Calculations on HfTiMoCu [No. 216] with r2SCAN yield a density of states within about 0.2 eV of the Fermi energy of 0.725 states/eV per atom, an average vF of 3.875 10⁵ m/s, a direction-averaged Drude plasma frequency of 4.548 eV and a direction-averaged ρλ of 10.13 10⁻¹⁶ Ω m².

Calculations on Ga4As3Sb [No. 121] with r2SCAN yield a ΔEf of -0.4 eV atom⁻¹.